Computed values

Task: estimate the DD-PBE0 on HSE06 geometries result for a sulfur dopant on an oxygen site complexed with an iron dopant on a gallium site in beta-Ga₂O₃ (charge +2, spin 5/2, on the O site with 3 Ga at a mean 1.91 Å and the Ga site with 6 O at a mean 2.00 Å, about C1 symmetry, nucleus: Ga with 4 O at 1.84 to 1.86 Å, 3.37 Å from the atom with the most spin) (remark: the sign means little, as η is near 1).
Answer: ⁶⁹Ga quadrupole coupling constant -14.0 MHz

Task: estimate the r2SCAN on HSE06 geometries result for S on N's site next to a vacancy of Ga in wurtzite GaN (P63mc) (charge -1, spin 1/2, about C1 symmetry, nucleus: Ga with 4 N at 1.93 to 1.95 Å, 1.93 Å from the atom with the most spin).
Answer: ⁶⁹Ga quadrupole coupling constant 11.4 MHz and spin density integrated over the atom's Voronoi cell -0.007 electrons